{"compound": "InGaZnO4", "space_group": "P2/m, monoclinic", "system": "Al–O defect pair (Al_Zn–O_i), cation-ordered structure, lowest-energy configuration for each charge state", "method": "DD-r²SCAN", "remark": "not checked against measurements", "ε(1+/1−) − E_v [eV]": 2.46, "pressure coefficient of ε(+1/-1) − E_V [meV/GPa]": -15, "pressure dependence of the (+1/-1) level depth below E_C, d(E_C − E_T)/dP [meV/GPa]": 38}
{"compound": "cubic AlAs", "system": "Al monovacancy (V_Al), lowest-energy configuration for each charge state", "method": "r²SCAN", "remark": "the spin is unsure; not checked against measurements", "ε(0/1−) − E_v [eV]": 0.57, "pressure coefficient of ε(0/-1) − E_V [meV/GPa]": -15, "pressure dependence of the (0/-1) level depth below E_C, d(E_C − E_T)/dP [meV/GPa]": -5}
{"compound": "ordered Hf0.5Zr0.5O2", "space_group": "Pc, monoclinic", "system": "Hf-site Co (Co_Hf), net spin moment: 2 μB for charge +1, 3 μB for charge 0, metastable defect configuration for charge 0", "method": "r²SCAN", "remark": "the same atoms are lower as another defect; this method missed its lab check", "ε(1+/0) − E_v [eV]": 0.55, "E_c − ε(1+/0) [eV]": 3.92}
{"compound": "baddeleyite-type HfO2", "system": "Hf-site Au (Au_Hf)", "method": "HSE06", "remark": "spin-orbit coupling matters here, and is left out; less sure for a partly filled d or f shell; the host's gap may be too narrow", "ε(1+/1−) − E_v [eV]": 1.37, "E_c − ε(1+/1−) [eV]": 4.32}
{"compound": "2H-MoSe2", "space_group": "P63/mmc", "system": "Ru on Mo's site", "method": "G0W0@r²SCAN + r²SCAN+rVV10 relaxation energies", "remark": "less sure for a partly filled d or f shell; a charge may not be stable; not converged with the cell's size; not checked against measurements", "ε(2+/1+) − E_v [eV]": 0.05}
{"compound": "Si2ON2", "space_group": "Cmc21, orthorhombic", "system": "Ti at an interstitial site (Ti_i)", "method": "DD-RSH-CAM", "remark": "a lower state may be missing; less sure for a partly filled d or f shell; the host's gap may be too wide; this method missed its lab check", "ε(3+/2+) − E_v [eV]": 1.39, "E_c − ε(3+/2+) [eV]": 6.71, "ε(2+/1+) − E_v [eV]": 4.98, "E_c − ε(2+/1+) [eV]": 3.13, "ε(1+/1−) − E_v [eV]": 6.09, "E_c − ε(1+/1−) [eV]": 2.02}
{"compound": "substrate-free 1L-GaSe with one adsorbed Al atom", "method": "HSE06", "remark": "such values missed their lab check", "ε(1+/1−) − E_v [eV]": 2.19, "E_c − ε(1+/1−) [eV]": 0.65, "vacuum-referenced (+1/-1) charge transition level [eV]": -4.12}
{"compound": "α-GaN", "system": "Ni at an interstitial site (Ni_i)", "method": "HSE06", "remark": "a lower state may be missing; less sure for a partly filled d or f shell; the host's gap may be too narrow; this method missed its lab check", "ε(2+/1+) − E_v [eV]": 1.28, "E_c − ε(2+/1+) [eV]": 1.94, "ε(1+/0) − E_v [eV]": 2.40, "E_c − ε(1+/0) [eV]": 0.81}
{"compound": "molybdenite (MoS2)", "space_group": "P63/mmc, hexagonal", "system": "Mo-site Ni (Ni_Mo)", "method": "r²SCAN+rVV10 with HSE06 band edges", "remark": "less sure for a partly filled d or f shell; a charge may not be stable; a lower state may be missing; this method missed its lab check", "ε(1−/2−) − E_v [eV]": 1.25, "E_c − ε(1−/2−) [eV]": 0.23}
{"compound": "zincblende Si0.5Ge0.5", "system": "Mn at an interstitial site (Mn_i), ordered alloy, lowest-energy configuration for each charge state", "method": "HSE06", "remark": "the spin is unsure; not checked against measurements", "ε(1+/0) − E_v [eV]": 0.99, "pressure coefficient of ε(+1/0) − E_V [meV/GPa]": -23, "pressure dependence of the (+1/0) level depth below E_C, d(E_C − E_T)/dP [meV/GPa]": 5}
{"compound": "P on Se's site in free-standing monolayer 1T-SnSe2", "method": "r²SCAN+rVV10 + spin-orbit coupling", "remark": "the same atoms are lower as another defect; such values missed their lab check", "ε(2+/1+) − E_v [eV]": -0.46, "E_c − ε(2+/1+) [eV]": 1.54, "vacuum-referenced (+2/+1) charge transition level [eV]": -6.76, "ε(1+/1−) − E_v [eV]": 0.56, "E_c − ε(1+/1−) [eV]": 0.51, "vacuum-referenced (+1/-1) charge transition level [eV]": -5.73}
{"compound": "diamond (C)", "system": "substitutional Cd (Cd_C)", "method": "r²SCAN with HSE06 band edges", "remark": "the host's gap may be too narrow", "ε(1+/0) − E_v [eV]": 1.79, "E_c − ε(1+/0) [eV]": 3.51, "ε(0/1−) − E_v [eV]": 2.70, "E_c − ε(0/1−) [eV]": 2.60}
{"compound": "cubic SrTiO3", "space_group": "Pm-3m", "system": "interstitial P", "method": "r²SCAN with HSE06 band edges", "remark": "a lower state may be missing; a charge may not be stable; the host's gap is unsure", "ε(3+/1−) − E_v [eV]": 3.21, "E_c − ε(3+/1−) [eV]": 0.12}
{"compound": "zincblende InSb", "space_group": "F-43m, cubic", "system": "Cu at an interstitial site (Cu_i)", "method": "DD-RSH-CAM + a hydrogenic model with r²SCAN's band mass", "remark": "an unsure finite-size correction; a lower state may be missing; spin-orbit coupling matters here, and is left out; less sure for a partly filled d or f shell; this method missed its lab check", "ε(1+/0) − E_v [eV]": 0.44, "E_c − ε(1+/0) [eV]": 0.00}
{"compound": "a-InGaZnO (In:Ga:Zn = 3:1:2) with one O atom replaced by N", "system": "on the oxygen site formerly bound to gallium at 1.88 Å, zinc at 2.01 Å and indium at 2.10 and 2.16 Å", "method": "HSE06", "remark": "a learned potential made the glass; not checked against measurements, and a related check on crystals missed; one site in one model; may include the glass's own relaxation", "ε(1+/1−) − E_v [eV]": 1.75}
{"compound": "substrate-free 1L-GaS with one adsorbed Ni atom", "method": "rev-vdW-DF2", "remark": "such values missed their lab check", "ε(2+/1+) − E_v [eV]": -0.96, "E_c − ε(2+/1+) [eV]": 3.39, "vacuum-referenced (+2/+1) charge transition level [eV]": -7.41, "ε(1+/0) − E_v [eV]": -0.09, "E_c − ε(1+/0) [eV]": 2.52, "vacuum-referenced (+1/0) charge transition level [eV]": -6.54}